Formula & Symmetry & System & Functional & Remark & Distance between Pt and its nearest C neighbour [Å] & Radial force constant of the shortest Pt–C pair [eV/Å²] & d(Pt–C) for the 2nd–3rd nearest C atoms [Å] & Bond-stretching force constant between platinum and each of its 2nd to 3rd closest carbon atoms [eV/Å²] & Nearest-neighbor Pt–Si distance (2 Si atoms) [Å] & Longitudinal force constant Φ$_{L}$(Pt–Si) for the 2 Si atoms nearest to Pt [eV/Å²] \\
\hline
3C-silicon carbide & F-43m & Pt in an interstitial position (Pt$_{i}$), charge +2 & hybrid DFT (HSE06) & from a small supercell, whose images affect the defect strongly & 1.85 & 27.9 & 2.15 & 10.3 & 2.19 & 17.1 \\